r2SCAN run on LaPdMnGe2 (space group I-4m2), spins parallel finished: mean density of states in a window of roughly ±0.4 eV centred on EF = 0.357 states/eV per atom, spin polarization near the Fermi level = 7.40 %, largest atomic spin magnetic moment = 3.909 Bohr magnetons
HSE06 run on HfWN2 (space group P-6), +1.6% biaxial strain in the (10-10) plane, other dimensions held finished: mean density of states in a window of roughly ±0.4 eV centred on EF = 0.119 states/eV per atom
LDA run on BaPdRhGe2 (space group F222), at 1 GPa finished: mean density of states in a window of roughly ±0.4 eV centred on EF = 0.582 states/eV per atom
PBEsol run on Al8SiCN4S2 (space group Amm2, #38) finished: mean density of states in a window of roughly ±0.4 eV centred on EF = 0.133 states/eV per atom
PBEsol run on ordered Ga2.5Al0.5NSb2 (space group C2, #5) finished: mean density of states in a window of roughly ±0.4 eV centred on EF = 0.178 states/eV per atom
OFR2 run on Ag2CuNTe4 (space group P-42c) finished: mean density of states in a window of roughly ±0.4 eV centred on EF = 0.501 states/eV per atom
PBEsol run on V10NbW (space group C2/m), Immm order finished: mean density of states in a window of roughly ±0.4 eV centred on EF = 1.480 states/eV per atom, energy difference ΔE with respect to the C2/m ordered configuration = -0.964 meV atom⁻¹
r2SCAN+D3(BJ) run on TaMo3S4Te4 (space group Pm, #6) finished: mean density of states in a window of roughly ±0.4 eV centred on EF = 0.286 states/eV per atom
N12 run on Rh6MnCuGa8 (space group I4/mmm, #139) finished: mean density of states in a window of roughly ±0.4 eV centred on EF = 0.428 states/eV per atom, spin polarization near the Fermi level = -2.68 %, largest atomic spin magnetic moment = 2.042 Bohr magnetons
r2SCAN run on Ta2WN3 (space group P3, #143), -4.5% biaxial strain in the (0001) plane finished: mean density of states in a window of roughly ±0.4 eV centred on EF = 0.370 states/eV per atom, ΔE vs. the undeformed cell = 97.60 meV atom⁻¹, mean in-plane stress σ∥ (positive = tensile) = -31.42 GPa
PBEsol run on EuNi4Sb2 (space group P42/mnm) finished: mean density of states in a window of roughly ±0.4 eV centred on EF = 1.664 states/eV per atom, spin polarization near the Fermi level = 46.67 %, G_VRH = 47.94 GPa, Hill-averaged Young's modulus = 127.3 GPa, largest atomic spin magnetic moment = 6.632 Bohr magnetons, ΔE (vs. R-3m phase) = 26.00 meV atom⁻¹
r2SCAN+D3(BJ)-ATM run on ordered Mo0.5W0.5NbSe4 (space group Pmm2, #25) finished: mean density of states in a window of roughly ±0.4 eV centred on EF = 0.475 states/eV per atom
PBEsol run on InTi4NiSe8 (space group F-43m, #216), on the lattice of InCr4NiSe8 finished: mean density of states in a window of roughly ±0.4 eV centred on EF = 0.613 states/eV per atom, spin polarization near the Fermi level = 23.72 %, G_VRH = 27.50 GPa, Hill-averaged Young's modulus = 75.75 GPa, C11 = 130.7 GPa, C12 = 89.14 GPa
r2SCAN run on V2PdCuS4 (space group P312, #149) finished: mean density of states in a window of roughly ±0.4 eV centred on EF = 0.492 states/eV per atom
BEEF-vdW run on Ni5BiIn9 (space group P31m, #157) finished: mean density of states in a window of roughly ±0.4 eV centred on EF = 0.447 states/eV per atom
r2SCAN run on Nb4GaC3 (space group P63/mmc, #194), +1.6% biaxial strain in the (0001) plane finished: mean density of states in a window of roughly ±0.4 eV centred on EF = 0.309 states/eV per atom, ΔE vs. the undeformed cell = 9.003 meV atom⁻¹, mean in-plane stress σ∥ (positive = tensile) = 6.981 GPa